First-principles data

We ran transition-state theory on ωB97M-V//r²SCAN+rVV10 on the reaction [C2H3O2]* + Hf(NEtMe)4 → NEtMe* + [C2H3O2]Hf(NEtMe)3 (Hf(NEtMe)4 = tetrakis(ethylmethylamido)hafnium) at a full inhibitor layer of acetic acid (bound by AcOH + OH* → C2H3O2* + H2O; 3.4 per nm²) on amorphous SiO2 with 4.1 OH/nm² (1.45 nm² surface unit cell, gas-phase pressure of 10 Pa) (remark: not checked against measurements; an unconfirmed saddle; one patch of a glass that a learned potential made; the slab has a lower form; with estimated vibrations) and found that its log10(net TOF / s⁻¹) at 150 °C, without competing reactions is -3.4, its log10(net TOF / s⁻¹) at 250 °C, without competing reactions is -4.3 and its log10(net TOF / s⁻¹) at 350 °C, without competing reactions is -4.8.